Calculated properties

Compound, Space group, System, Method, Remark, Maximum-to-minimum width ratio of the island, Fraction of the island perimeter made up of A steps [%], Island perimeter fraction L_B/L_total of B steps [%], Fraction of the island perimeter made up of open steps along [112̄] [%]
cubic Ni (nickel), Fm3̄m, "large 1-ML-high island on the (111)-oriented surface, unreconstructed surface, 2D Wulff shape, T = 0 K, steps included: close-packed A-type (square microfacet), close-packed B-type (triangular microfacet), open along [112̄]", LDA on rescaled PBEsol geometries, the same calculation in r2SCAN+rVV10 missed its lab check, 1.15, 45, 53, 2